{"compound": "Nb5S2", "space_group": "I4/mmm", "system": "(110)-oriented surface, slab thickness = 11.8 Å", "method": "BLYP", "DOS near EF (about ±0.2 eV) [states/eV per atom]": 0.849}
{"compound": "Mo2TiHfN4", "space_group": "C2/m", "system": "(010)-oriented surface, slab thickness = 7.2 Å", "method": "r2SCAN+rVV10", "surface formation energy [J/m²]": 2.79}
{"compound": "Ba4ZnAl", "space_group": "P4/mmm", "system": "neutral Ba interstitial, 24-atom cell", "method": "r2SCAN+rVV10+SOC", "DOS near EF (about ±0.4 eV) [states/eV per atom]": 0.941}
{"compound": "PdCs2H2", "space_group": "Pnnm", "system": "substitutional gold impurity at the palladium site, substituted fraction x = 1/6", "method": "LDA", "remark": "doubtful: it includes the strain energy of another functional's geometry", "substitutional energy [eV]": 0.75}